First-principles data

DFT (PBEsol) predicts that substitutional iron on the rhodium site (FeRh) in cubic LiRhGa$_{2}$ (space group Fm$\bar{3}$m) (site fraction 1/8) (remark: doubtful) has a total spin moment m$_{s}$ of the cell of 1.339 μ_B.

r2SCAN meta-GGA gives a neutral vacancy on the germanium sublattice (VGe) in rhombohedral Nb$_{2}$Mn$_{3}$Ge (space group R$\bar{3}$m) (24-atom host supercell) (remark: doubtful) a total spin moment m$_{s}$ of the cell of 21.64 μ_B.

r2SCAN meta-GGA gives a neutral Si-on-Fe antisite (site 1 of 2) in LaFe2Si (space group R3m) (32-atom cell) (remark: doubtful) a total spin moment m$_{s}$ of the cell of 28.78 μ_B.

DFT-LDA predicts that a neutral vacancy on the bromine sublattice (VBr) (next to 1 Cu) in monoclinic CuZrBr$_{6}$ (space group C2) (32-atom host supercell) (remark: doubtful: the moment doesn't fit the electron count, so bands are partly filled on this k-mesh) has a total spin moment m$_{s}$ of the cell of 2.88 μ_B and a maximum spin magnetic moment on a single atom of 0.351 μ_B.

AM05 predicts that substitutional nickel on the rhodium site (NiRh) in cubic LiZrRhSn (space group F$\bar{4}$3m) (site fraction 1/8) (remark: doubtful: the moment doesn't fit the electron count, so bands are partly filled on this k-mesh) has a total spin moment m$_{s}$ of the cell of 0.757 μ_B and a maximum spin magnetic moment on a single atom of 0.098 μ_B.

DFT (PBEsol) gives a neutral F interstitial in Sr3NiPtO6 (space group R-3c) (44-atom cell) a total spin moment m$_{s}$ of the cell of 9 μ_B and a maximum spin magnetic moment on a single atom of 1.575 μ_B.

DFT (PBEsol) predicts that a neutral vacancy on the gallium sublattice (VGa) in orthorhombic gallium orthotantalate (GaTaO$_{4}$) (space group Pnc2) (24-atom host supercell) (remark: doubtful: the cell isn't fully relaxed) has a total spin moment m$_{s}$ of the cell of 3 μ_B and a maximum spin magnetic moment on a single atom of 0.467 μ_B.

r2SCAN meta-GGA gives tetragonal La-438 (La$_{4}$Ni$_{3}$O$_{8}$) (space group I4/mmm) a total spin moment m$_{s}$ of the cell of 4 μ_B and a maximum spin magnetic moment on a single atom of 0.756 μ_B.